## NiRh2B [Pnma]
r²SCAN results
⟨V_Bader⟩(Ni): 9.9 Å3
⟨V_Bader⟩(Rh): 14.4 Å3
⟨V_Bader⟩(B): 6.8 Å3

## InPaSe3 [Cmcm]
r2SCAN+rVV10 results
⟨V_Bader⟩(In): 28.5 Å3
⟨V_Bader⟩(Pa): 20.2 Å3
⟨V_Bader⟩(Se): 33.3 Å3

## La5Si2Sb [I4/mcm]
r²SCAN results
⟨V_Bader⟩(La): 27.9 Å3
⟨V_Bader⟩(Si): 30.0 Å3
⟨V_Bader⟩(Sb): 42.5 Å3

## NaCuHfSeS2 [Cmcm]
r²SCAN results
⟨V_Bader⟩(Na): 9.9 Å3
⟨V_Bader⟩(Cu): 12.8 Å3
⟨V_Bader⟩(Hf): 12.6 Å3
⟨V_Bader⟩(Se): 29.4 Å3
⟨V_Bader⟩(S): 28.9 Å3

## Ag2MoO4 [Fd-3m]
r²SCAN results
⟨V_Bader⟩(Ag): 17.0 Å3
⟨V_Bader⟩(Mo): 11.2 Å3
⟨V_Bader⟩(O): 13.8 Å3

## MFM-300(V(IV)) (C16H6O10V2)
r2SCAN+rVV10 results
⟨V_Bader⟩(V): 7.1 Å3
⟨V_Bader⟩(H): 6.3 Å3
⟨V_Bader⟩(C): 9.4 Å3
⟨V_Bader⟩(O): 15.4 Å3

## ordered InAs0.25P0.75 [Amm2]
r2SCAN+rVV10 results
⟨V_Bader⟩(In): 21.9 Å3
⟨V_Bader⟩(As): 31.7 Å3
⟨V_Bader⟩(P): 29.9 Å3

## Sr4YSe5 [I4/m]
r2SCAN+rVV10 results
⟨V_Bader⟩(Sr): 19.1 Å3
⟨V_Bader⟩(Y): 16.9 Å3
⟨V_Bader⟩(Se): 38.4 Å3

## Zr3Pd4Zn2 [C2/m]
r²SCAN results
⟨V_Bader⟩(Zr): 14.1 Å3
⟨V_Bader⟩(Pd): 20.9 Å3
⟨V_Bader⟩(Zn): 15.1 Å3

## Rh2SiSb [P2_1/m]
r²SCAN results
⟨V_Bader⟩(Rh): 17.4 Å3
⟨V_Bader⟩(Si): 11.8 Å3
⟨V_Bader⟩(Sb): 18.9 Å3

## PdZn15 [P-6m2]
r²SCAN results
⟨V_Bader⟩(Pd): 17.7 Å3
⟨V_Bader⟩(Zn): 13.7 Å3

## HgInVCl6 [C2]
r2SCAN+U+rVV10 results
⟨V_Bader⟩(Hg): 45.2 Å3
⟨V_Bader⟩(In): 13.5 Å3
⟨V_Bader⟩(V): 9.3 Å3
⟨V_Bader⟩(Cl): 29.8 Å3

## Sr4LaCo5O15 [C2]
r2SCAN+U results
⟨V_Bader⟩(Sr): 15.3 Å3
⟨V_Bader⟩(La): 16.8 Å3
⟨V_Bader⟩(Co): 6.9 Å3
⟨V_Bader⟩(O): 11.6 Å3

## Hf3Pt12Au [P4/mmm]
r²SCAN results
⟨V_Bader⟩(Hf): 11.3 Å3
⟨V_Bader⟩(Pt): 17.2 Å3
⟨V_Bader⟩(Au): 16.3 Å3

## ZrPtSn [P63mc]
r²SCAN results
⟨V_Bader⟩(Zr): 15.0 Å3
⟨V_Bader⟩(Pt): 25.6 Å3
⟨V_Bader⟩(Sn): 21.1 Å3

## FeNi12Rh5 [Cmmm]
r²SCAN results
⟨V_Bader⟩(Fe): 9.9 Å3
⟨V_Bader⟩(Ni): 10.8 Å3
⟨V_Bader⟩(Rh): 14.2 Å3